Computed values

LAK on r²SCAN geometries predicts that a Ga atom (bonded to 4 O; 2.89 Å from the defect) at an O vacancy holding one H (charge -1; as H on metal; the missing O was bonded to 3 In; nearest metals In at 1.6 Å, In at 2.1 Å, In at 2.2 Å, Ga at 2.9 Å and Ga at 3.5 Å) in a-InGaZnO$_{4}$ cooled at a rate of 3 × 10¹² K/s (remark: such values missed their lab check; a learned potential made the glass; metals trap two of the electrons, and in HSE06 such forms are almost never as stable as charge +1) has a C_Q (e²qQ/h) of ⁷¹Ga of 10.0 MHz.